single Al atom on suspended h-BN monolayer with a tetravacancy centred on one N whose 6 edge atoms are substituted by O by HSE06+rVV10 on r²SCAN+rVV10 geometries (remark: the same calculation in r2SCAN+rVV10 missed its lab check) => binding energy at the most stable site, relative to the free atom (positive = bound) 0.43 eV, ETS (through-sheet penetration, free atom = 0) 0.03 eV, most favourable site energy, adatom on the perfect sheet taken as zero -0.10 eV, saddle-point energy for permeation through the sheet, relative to an adatom on the pristine sheet 0.35 eV